First-principles data

## W<sub>7</sub>OsS<sub>16</sub> [Cm, no. 8]
HSE06+D3 results
largest atomic magnetic moment: 0.57 μB
spontaneous magnetization: 0.06 T